Simulation summary

Compound, Symmetry, System, Method, Remark, Result
ordered ZnSe0.5Te0.25S0.25, Pmm2, -, SevenNet-0 (machine-learned potential), -, energy relative to the I-42m order 0.641 meV/atom
Cu2MnSnSe4 (copper manganese tin selenide), Pmm2, -, CHGNet 0.3.0 (machine-learned potential), -, energy relative to the I-42m order 16.66 meV/atom
LaBiAl2O6, P4/nbm, -, GGA-PBEsol, -, energy relative to the I-42m order 4.255 meV/atom; hole mass (harmonic mean over directions) 1.013 m_e
SrPbTi2O6, P4/mmm, P4/mmm order with 33% unlike pairs, PBE+U, doubtful: it includes the strain energy of another functional's geometry, energy relative to the I-42m order 1.184 meV/atom
Ag2NaPS4, I-4, -, r²SCAN, doubtful: it includes the strain energy of another functional's geometry, energy relative to the I-42m order 46.33 meV/atom
InTl2SbS4, P-42m, -, PBE0, doubtful: it includes the strain energy of another functional's geometry, energy relative to the I-42m order 0.334 meV/atom
Al4PAs3, Pc, -, PBE+D3, doubtful: it includes the strain energy of another functional's geometry, energy relative to the I-42m order 0.882 meV/atom
SrNa2SiS4, P-42_1m, -, GGA-PBEsol, -, energy relative to the I-42m order 80.14 meV/atom